Formula & Space group & Theory & Formation energy [eV/atom] \\
\hline
trigonal NiMg₄O₅ & P-3m1, no. 164 & r2SCAN+U & -2.68 \\